Simulation summary

Calculations on orthorhombic AgLa₄Ni₃ (Pmm2, no. 25) with r²SCAN yield a La 5d contribution to N(EF) in states per eV per La atom of 0.95, a La 4f contribution to N(EF) in states per eV per La atom of 0.092, a Ni 3d contribution to N(EF) in states per eV per Ni atom of 0.35 and an Ag 4d contribution to N(EF) in states per eV per Ag atom of 0.046. With r²SCAN, we obtain for monoclinic Co₃HfSi₂ (C2/m, no. 12) a Hf 5d contribution to N(EF) in states per eV per Hf atom of 0.37, a Co 3d contribution to N(EF) in states per eV per Co atom of 0.56 and a Si 3p contribution to N(EF) in states per eV per Si atom of 0.12. Calculations on La2Ir3Ga (R-3m) with r²SCAN yield a La 5d contribution to N(EF) in states per eV per La atom of 0.33, a La 4f contribution to N(EF) in states per eV per La atom of 0.061, an Ir 5d contribution to N(EF) in states per eV per Ir atom of 0.31, a Ga 4s contribution to N(EF) in states per eV per Ga atom of 0.020 and a Ga 4p contribution to N(EF) in states per eV per Ga atom of 0.23. With r²SCAN, we obtain for monoclinic IrSnY₂ (P2₁/m, no. 11) an Y 4d contribution to N(EF) in states per eV per Y atom of 0.32, an Ir 5d contribution to N(EF) in states per eV per Ir atom of 0.28, a Sn 5s contribution to N(EF) in states per eV per Sn atom of 0.029 and a Sn 5p contribution to N(EF) in states per eV per Sn atom of 0.48.